Calculated properties

Formula & System & Method & Remark & Result \\
\hline
one nitrogen atom introduced into the amorphous W$_{36}$Si$_{14}$N$_{50}$ structure & in one cell, at the most stable site, with nearby atoms Si 1.69, Si 1.74, W 2.15, W 2.30 Å away, without zero-point energy & r2SCAN meta-GGA & not checked against measurements; the glass itself settled at a site, which makes this unsure; a learned potential made the glass & solution energy at the most stable site (per atom, from N2 gas) -1.24 eV \\
a 2-atom Re cluster on bare ZrN(100) & lowest form found, unreacted with the surface & r2SCAN+rVV10 & this method missed its lab check & binding energy per atom against isolated adatoms (positive if bound) 0.77 eV; energy to detach one atom as an isolated adatom 1.54 eV; energy per atom relative to the bulk metal 2.98 eV; binding energy per atom against free atoms (positive if bound) 4.98 eV \\